DFT results

tetragonal Sn2PbSi (I-42d) (uniaxially strained by -1% along [110]) was studied in OFR2, where its density of states within about 0.2 eV of the Fermi energy equals 0.060 states/eV per atom.
Within r2SCAN, tetragonal V5Pd (P4/mmm) is found to have a bulk elastic modulus of 198 GPa.
Within PBEsol, monoclinic InAl2P2Sb (Cm) (remark: doubtful: the gap is so narrow that the bands may be inverted) is found to have a conduction-band effective mass of 0.16 m_e.
Within LDA, ilmenite-type ZnTiO3 (uniaxially strained by +0.75% along [0001]) is found to have an average volume per atom of 10 Å³/atom.
Within HSE06, WMoIrAl (F-43m) is found to have an average volume per atom of 15 Å³/atom.
monoclinic ordered Cs0.75Rb1.25Te (Pm) was studied in HISS+SOC, where its average volume per atom equals 50 Å³/atom.
Within r2SCAN+D3(BJ), SnInBiSe (P3m1) is found to have a mass density of 6.516 g/cm3, an average distance from each atom to its closest neighbor of 2.780 Å, a unit cell dimension a of 4.326 Å, a cell length c of 8.200 Å and a mean distance d_avg of the 3 nearest atoms from the Bi site of 2.874 Å.
Li2InGaTe4 (I-4) was studied in PET-OMat-S (machine-learned potential), where its VRH shear modulus G equals 12.11 GPa, its Young's modulus (Voigt–Reuss–Hill average) equals 31.23 GPa, its C11 equals 34.65 GPa, its C12 equals 18.19 GPa, its C13 equals 20.00 GPa and its C33 equals 37.08 GPa.
Within PET-MAD-S 1.6 (machine-learned potential), monoclinic V10CuAg (C2/m) is found to have a VRH shear modulus G of 50.60 GPa, a Young's modulus (Voigt–Reuss–Hill average) of 137.7 GPa, a largest normal-mode wavenumber at the simulation cell's Brillouin-zone center of 287.7 cm^-1, a Poisson's ratio (Voigt–Reuss–Hill average) of 0.360, a polycrystalline P-wave velocity of 5.754 km/s and an isotropic aggregate VS of 2.690 km/s.
Ti4ZnCoN2 (Amm2) (-2.4% biaxial strain in the (010) plane) was studied in PET-OMat-S (machine-learned potential), where its min. optical phonon freq. at Γ (imag. as negative) equals 38.21 cm^-1.
monoclinic Sr2Zn2In2GaSn3 (C2) was studied in PET-OMat-S (machine-learned potential), where its average volume per atom equals 27 Å³/atom.
monoclinic La3AgO6 (P2/m) was studied in MACE-MPA-0 (machine-learned potential), where its average volume per atom equals 16 Å³/atom.
tetragonal Fe2PtPd (P4/mmm) (+0.8% (001) biaxial strain) was studied in HSE06, where its calculated electronic band gap equals 0.0 eV.
Within PBEsol, orthorhombic Hf3CP2 (Immm) is found to have a bulk elastic modulus of 171 GPa.
TiNb2N3 (Cm) was studied in HSE06, where its density of states within about 0.2 eV of the Fermi energy equals 0.447 states/eV per atom.
Within r2SCAN, orthorhombic ordered In0.8Al0.2P0.6Sb0.4 (Imm2) (6 GPa) (remark: without LO-TO splitting) is found to have a top zone-centre optical mode of 410 cm^-1.